When rhombohedral GaRuF<sub>6</sub> (gallium ruthenium fluoride) (R-3) is calculated with r2SCAN and HSE06, the electronic dielectric constant is 2.59, the ionic part of the relative permittivity is 2.86, the index of refraction is 1.61, the Δn is 0.017, the reflectivity below the band gap is 0.054 and the electronic polarisability is 7.85 Å³ per formula unit.
When As2S5 (amorphous) is measured, the refractive index is 2.2 (at 633 nm). We ran DFT-HSE06 on orthorhombic As<sub>2</sub>S<sub>5</sub> (Fdd2) and found that its electronic dielectric constant is 5.08, its index of refraction is 2.25, its Δn is 0.573, its reflectivity below the band gap is 0.149 and its electronic polarisability is 26.5 Å³ per formula unit.
We ran DFT-HSE06 on trigonal Pr<sub>2</sub>O<sub>2</sub>(CN<sub>2</sub>) (P-3m1) and found that its electronic dielectric constant is 3.74, its index of refraction is 1.93, its Δn is 0.274, its reflectivity below the band gap is 0.101 and its electronic polarisability is 12.9 Å³ per formula unit.
When trigonal AgCoRhF<sub>6</sub> (silver cobalt rhodium fluoride) (P312) is calculated with DFT-HSE06, the electronic dielectric constant is 2.66, the index of refraction is 1.63, the Δn is 0.080, the reflectivity below the band gap is 0.058 and the electronic polarisability is 10.8 Å³ per formula unit.
We ran DFT-HSE06 on Cs2UBr6 (cesium hexabromouranate(IV)) (Fm-3m, no. 225) and found that its electronic dielectric constant is 3.00, its index of refraction is 1.73, its Δn is 0.000, its reflectivity below the band gap is 0.072 and its electronic polarisability is 33.8 Å³ per formula unit.
When Sr6P3N (R-3) is calculated with r2SCAN and r2SCAN+rVV10, the electronic dielectric constant is 5.98, the ionic part of the relative permittivity is 6.15, the index of refraction is 2.44, the Δn is 0.028, the reflectivity below the band gap is 0.176 and the electronic polarisability is 46.5 Å³ per formula unit.
When rhombohedral SiP<sub>2</sub>Se<sub>6</sub> (R3) is calculated with DFT-HSE06, the electronic dielectric constant is 7.70, the index of refraction is 2.77, the Δn is 0.719, the reflectivity below the band gap is 0.221 and the electronic polarisability is 36.1 Å³ per formula unit.
When trigonal Ti<sub>2</sub>SnO<sub>6</sub> (titanium tin oxide) (P-31m) is calculated with DFT-r2SCAN (remark: has imaginary modes), the electronic dielectric constant is 5.65, the index of refraction is 2.38, the Δn is 0.273, the reflectivity below the band gap is 0.166, the electronic polarisability is 14.1 Å³ per formula unit and the ω<sub>LO</sub>,max is 769 cm^-1.
When triclinic Y<sub>3</sub>AgO<sub>6</sub> (yttrium silver oxide) (P-1) is calculated with DFT-r2SCAN, the electronic dielectric constant is 5.18, the ionic part of the relative permittivity is 10.3, the index of refraction is 2.28, the Δn is 0.488, the reflectivity below the band gap is 0.152 and the electronic polarisability is 18.7 Å³ per formula unit.
We ran DFT-HSE06 on triclinic Mn<sub>3</sub>Fe<sub>4</sub>V<sub>6</sub>O<sub>24</sub> (manganese iron vanadium oxide) (P-1) and found that its electronic dielectric constant is 4.55, its index of refraction is 2.13, its Δn is 0.058, its reflectivity below the band gap is 0.131 and its electronic polarisability is 60.9 Å³ per formula unit.
We ran DFT-HSE06 on monoclinic CuBr<sub>2</sub> (copper bromide) (C2/m) and found that its electronic dielectric constant is 4.80, its index of refraction is 2.19, its Δn is 0.758, its reflectivity below the band gap is 0.139 and its electronic polarisability is 10.0 Å³ per formula unit.
When monoclinic CoAsO<sub>4</sub> (C2/m) is calculated with DFT-HSE06, the electronic dielectric constant is 4.37, the index of refraction is 2.09, the Δn is 0.674, the reflectivity below the band gap is 0.124 and the electronic polarisability is 7.74 Å³ per formula unit.
When tetragonal ZnNiMnO<sub>4</sub> (zinc nickel manganese oxide) (P4<sub>1</sub>22) is calculated with DFT-HSE06, the electronic dielectric constant is 5.16, the index of refraction is 2.27, the Δn is 0.018, the reflectivity below the band gap is 0.151 and the electronic polarisability is 9.84 Å³ per formula unit.
When monoclinic Sc<sub>2</sub>Se<sub>2</sub>S (C2/m) is calculated with DFT-HSE06, the electronic dielectric constant is 7.22, the index of refraction is 2.69, the Δn is 0.122, the reflectivity below the band gap is 0.209 and the electronic polarisability is 19.1 Å³ per formula unit.
When orthorhombic Rb<sub>2</sub>CuCl<sub>3</sub> (rubidium copper chloride) (Pnma) is calculated with r2SCAN and r2SCAN+rVV10, the electronic dielectric constant is 2.81, the ionic part of the relative permittivity is 2.45, the index of refraction is 1.68, the Δn is 0.056, the reflectivity below the band gap is 0.064 and the electronic polarisability is 14.9 Å³ per formula unit.
We ran DFT-HSE06 on tetragonal Sr<sub>2</sub>Ca<sub>2</sub>As<sub>2</sub>O (I4/mmm) and found that its electronic dielectric constant is 6.58, its index of refraction is 2.57, its Δn is 0.082, its reflectivity below the band gap is 0.193 and its electronic polarisability is 26.4 Å³ per formula unit.
We ran DFT-HSE06 on scheelite-type YTaO<sub>4</sub> and found that its electronic dielectric constant is 3.99, its index of refraction is 2.00, its Δn is 0.041, its reflectivity below the band gap is 0.111 and its electronic polarisability is 8.83 Å³ per formula unit.
We ran DFT-r2SCAN on wolframite InTaO<sub>4</sub> (P2/c) and found that its electronic dielectric constant is 4.50, its ionic part of the relative permittivity is 12.5, its index of refraction is 2.12, its Δn is 0.080, its reflectivity below the band gap is 0.129 and its electronic polarisability is 9.32 Å³ per formula unit.
We ran DFT-r2SCAN on trigonal BaPdTeO<sub>6</sub> (P312) and found that its electronic dielectric constant is 4.42, its ionic part of the relative permittivity is 5.75, its index of refraction is 2.10, its Δn is 0.427, its reflectivity below the band gap is 0.126 and its electronic polarisability is 17.5 Å³ per formula unit.
When orthorhombic TmCuS<sub>2</sub> (thulium copper sulfide) (Pnma) is calculated with DFT-r2SCAN, the electronic dielectric constant is 7.08, the ionic part of the relative permittivity is 7.17, the index of refraction is 2.66, the Δn is 0.173, the reflectivity below the band gap is 0.206 and the electronic polarisability is 12.8 Å³ per formula unit.
We ran r2SCAN+U and HSE06 on monoclinic LaMgFeSnO<sub>6</sub> (Pc) and found that its electronic dielectric constant is 4.43, its ionic part of the relative permittivity is 21.7, its index of refraction is 2.11, its Δn is 0.019, its reflectivity below the band gap is 0.127 and its electronic polarisability is 15.1 Å³ per formula unit.
We ran r2SCAN+rVV10 and PBEsol+U on monoclinic Zn<sub>4</sub>MnTe<sub>5</sub> (zinc manganese telluride) (Cm) and found that its electronic dielectric constant is 8.56, its ionic part of the relative permittivity is 2.41, its index of refraction is 2.92, its Δn is 0.011, its reflectivity below the band gap is 0.241 and its electronic polarisability is 49.0 Å³ per formula unit.
We ran DFT-HSE06 on alpha-Sr<sub>2</sub>P<sub>2</sub>O<sub>7</sub> and found that its electronic dielectric constant is 2.51, its index of refraction is 1.58, its Δn is 0.015, its reflectivity below the band gap is 0.051 and its electronic polarisability is 12.7 Å³ per formula unit.
When BaErCuS3 (Cmcm) is calculated with DFT-HSE06, the electronic dielectric constant is 5.66, the index of refraction is 2.38, the Δn is 0.128, the reflectivity below the band gap is 0.167 and the electronic polarisability is 19.8 Å³ per formula unit.
When rhombohedral Te<sub>4</sub>O<sub>9</sub> (R-3) is calculated with r2SCAN and r2SCAN+rVV10, the electronic dielectric constant is 4.65, the ionic part of the relative permittivity is 12.0, the index of refraction is 2.16, the Δn is 0.346, the reflectivity below the band gap is 0.134 and the electronic polarisability is 23.8 Å³ per formula unit.
When Li4(OH)3Cl (P21/m) is calculated with DFT-HSE06, the electronic dielectric constant is 2.20, the index of refraction is 1.48, the Δn is 0.010, the reflectivity below the band gap is 0.038 and the electronic polarisability is 8.24 Å³ per formula unit.
When monazite-type LaAsO<sub>4</sub> is calculated with DFT-r2SCAN, the electronic dielectric constant is 3.58, the ionic part of the relative permittivity is 9.67, the index of refraction is 1.89, the Δn is 0.056, the reflectivity below the band gap is 0.095 and the electronic polarisability is 9.21 Å³ per formula unit.
When Ba2PtZrO6 (Fm-3m) is calculated with DFT-HSE06, the electronic dielectric constant is 5.09, the index of refraction is 2.26, the Δn is 0.000, the reflectivity below the band gap is 0.149 and the electronic polarisability is 19.1 Å³ per formula unit.
We ran DFT-HSE06 on orthorhombic perovskite NdTiO<sub>3</sub> and found that its electronic dielectric constant is 4.97, its index of refraction is 2.23, its Δn is 0.044, its reflectivity below the band gap is 0.145 and its electronic polarisability is 8.40 Å³ per formula unit.
We ran DFT-HSE06 on Rb2KCrF6 (Fm-3m) and found that its electronic dielectric constant is 2.08, its index of refraction is 1.44, its Δn is 0.000, its reflectivity below the band gap is 0.033 and its electronic polarisability is 10.8 Å³ per formula unit.
We ran r2SCAN+rVV10 and HSE06 on BaGd2S4 (Pnma) and found that its electronic dielectric constant is 5.41, its ionic part of the relative permittivity is 9.01, its index of refraction is 2.33, its Δn is 0.065, its reflectivity below the band gap is 0.159 and its electronic polarisability is 25.9 Å³ per formula unit.
We ran DFT-HSE06 on tetragonal AgInGeTe<sub>4</sub> (I-4) and found that its electronic dielectric constant is 10.0, its index of refraction is 3.16, its Δn is 0.021, its reflectivity below the band gap is 0.270 and its electronic polarisability is 40.2 Å³ per formula unit.